Computed values

Crystal, Space group, Theory, Reflectance (450 nm) [%], Reflectance (550 nm) [%], Reflectance (633 nm) [%], Reflectance (650 nm) [%]
CaAg3Zn8, P3m1, r2SCAN, 70, 69, 70, 70
W2Rh5Pt, #38, r2SCAN, 67, 63, 62, 62
Fe2Co4GaSi, #166, r2SCAN, 55, 65, 56, 55
La6RuRhIn2, #148, r2SCAN, 47, 59, 59, 59
La2Ir4GaP3, P-4m2, r2SCAN, 42, 44, 47, 48
HfRuB4, #65, r2SCAN, 47, 48, 50, 50
Y2PdGa, P4/mmm, r2SCAN, 44, 52, 55, 55
AuSn5, #65, r2SCAN, 84, 83, 82, 83